First-principles data

orthorhombic CsSnMoF$_{6}$ [#74]; r²SCAN+U; electron effective mass along b: 1.0 m0; conduction-band effective mass along c: 1.0 m0; effective electron mass in the a direction: 1.2 m0
monoclinic CoP$_{2}$O$_{6}$ [#15]; r²SCAN+U; conduction-band effective mass along c: 34 m0
monoclinic CaI$_{2}$·2H$_{2}$O [#12]; r²SCAN+rVV10; m$_{n}$* at 13° to the bc-plane normal: 0.36 m0; electron effective mass along b: 0.50 m0; m$_{e}$* (13° from [001]): 0.57 m0
monoclinic Co$_{3}$(AsO$_{4}$)$_{2}$ [#14]; r²SCAN+U; m$_{e}$* (2° from [001]): 0.42 m0; conduction-band effective mass normal to that direction: 0.39 m0
orthorhombic Fe$_{2}$V$_{3}$O$_{8}$ [#36]; r²SCAN+U; effective electron mass in the a direction: 11 m0; electron effective mass along b: 23 m0
tetragonal Rb$_{2}$AsOF$_{5}$ [#107]; DFT (r2SCAN); electron effective mass in the ab plane: 0.85 m0; conduction-band effective mass along c: 0.80 m0
trigonal HgFe$_{2}$Br$_{6}$Cl$_{2}$ [#147]; r²SCAN+U+rVV10; electron effective mass in the ab plane: 4.7 m0; conduction-band effective mass along c: 39 m0
monoclinic SrY$_{2}$Si$_{2}$S$_{8}$ [#9]; DFT (r2SCAN); electron effective mass along b: 3.1 m0; m$_{e}$* (16° from [10$\bar{1}$]): 4.9 m0; m$_{e}$* (10° from [101]): 6.7 m0